Simulation summary

[LDA (VWN)] Fe₂CoCu intermetallic [#10], (001)-plane biaxial strain: +3.6%: net spin moment = 1.69 μB per atom
[vdW-DF-cx] manganese chromium oxide Mn₂CrO₄ [#15]: net spin moment = 0.28 μB per atom; vs experiment: Mn2CrO4 (spinel): saturation moment per atom = 0.154 μB
[DFT (LDA)] Ru2Co2Ni [R3m], on the lattice of Fe2Co2Ni: net spin moment = 0.55 μB per atom
[PBE+U] cesium sodium nickel fluoride Cs₂NaNi₃F₁₂ [#12]: net spin moment = 0.06 μB per atom